DFT results

According to revTPSS, orthorhombic beryllium silicon nitride has a heat of formation of -1.28 eV atom⁻¹.
At the vdW-DF-cx level, colquiriite lithium calcium aluminum fluoride shows a heat of formation of -3.66 eV atom⁻¹.
According to PBE+D3, hexagonal Ba4Ge3S9Cl2 (space group P63) has a heat of formation of -1.48 eV atom⁻¹.
At the SCAN level, orthorhombic Ba3Ho2P4S16 (space group Pbcn) shows a heat of formation of -1.38 eV atom⁻¹.
According to optB86b-vdW, K3SbS4 (space group Cmc21) has a heat of formation of -0.97 eV atom⁻¹.
According to PBE+D3, rhombohedral tetracesium lead hexabromide has a heat of formation of -1.62 eV atom⁻¹.
At the vdW-DF-cx level, monazite-type strontium selenate shows a heat of formation of -1.77 eV atom⁻¹. Experiment gives it a formation enthalpy of -1143 kJ/mol (298 K).
According to HSEsol, cubic Li2ZnGe (space group F-43m) has a heat of formation of -0.36 eV atom⁻¹.
According to BLYP, AgGaTe2 (space group I-42d) has a heat of formation of -0.35 eV atom⁻¹. As measured, it has a formation enthalpy of -0.3633 eV/atom.
At the vdW-DF2 level, orthorhombic CsGdCdSe3 (space group Cmcm) shows a heat of formation of -1.43 eV atom⁻¹.
According to rVV10, cubic LaV2Al20 (space group Fd-3m) has a heat of formation of -0.21 eV atom⁻¹.
At the PBE0 level, o-Fe7C3 (space group Pnma) (remark: it relaxed far from the starting structure) shows a heat of formation of 0.34 eV atom⁻¹.
At the r²SCAN+rVV10 level, cubic LiIn (space group Fd-3m) shows a heat of formation of -0.35 eV atom⁻¹.
At the r²SCANh level, monoclinic Pb3BiV3O12 (space group Cc) shows a heat of formation of -2.10 eV atom⁻¹.
At the r²SCAN+D4 level, NaClO3 (space group P213) shows a heat of formation of -0.78 eV atom⁻¹. As measured, it has a formation enthalpy of -365.8 kJ/mol (cubic).
According to PBEsol, α-As2Te3 (space group C2/m) has a heat of formation of -0.01 eV atom⁻¹. As measured, As2Te3 (C2/m) has a formation enthalpy of -37.7 kJ/mol (monoclinic, 298.15 K).